Simulation summary

Gd2OSeF2 in P63/m by r²SCAN (remark: the magnetic order is undecided) -> maximum local magnetic moment 6.87 μ_B, magnetization 0.00 T, energetic preference for ferromagnetism over the lowest-lying alternative ordering -2 meV per magnetic atom
AgIn2AsS2 in I-4m2 by r²SCAN -> net magnetization 0.00 Bohr magnetons per atom
Na2ZnO2 in P21/c by r²SCAN -> atomic volume 12.9 Å³/atom
Ga4SnSb2Se in I-42m, (100) surface by band alignment (HSE06, as a correction to r2SCAN+rVV10) (remark: about 0.4 eV less on a face of like energy) -> HSE06 conduction-band discontinuity ΔEC at the lowest-energy face with respect to silicon 0.58 eV
iridium tungsten selenide (IrW7Se16) in Amm2 by r2SCAN+rVV10 -> compression modulus 51 GPa
yttrium aluminum nitride (Y3AlN) in Pm-3m, B interstitial defect (B_i) by r²SCAN -> binding energy Eb of one inserted B atom -0.94 eV, relaxation volume Ω_rel of an interstitial boron atom 8.7 Å3, change in total magnetization of the cell upon insertion of one B atom 0.00 μ_B
USbAs (001) surface in P4/nmm by r²SCAN -> CO adsorption energy using the regularized-restored SCAN (r²SCAN) functional -0.92 eV
silver magnesium indium selenide (AgMg2InSe4) in Pmn21 by r²SCAN -> heat of formation -1.00 eV atom⁻¹
MoP4 in C2/c by GGA-PBEsol -> calculated energy band gap 0.00 eV
zircon (ZrSiO4) by r2SCAN (on a learned potential's structures, which DFT didn't relax again where its forces were small, with any size correction from that potential's own relaxations) -> interstitial Cu migration barrier along the lowest-energy path 0.037 eV
scandium hafnium tungsten nitride (Sc15HfW16N48) in P1 by r²SCAN -> net magnetization 0.00 Bohr magnetons per atom
Mg2HgZn2Se5 in I-4m2 by HSE -> calculated energy band gap 1.92 eV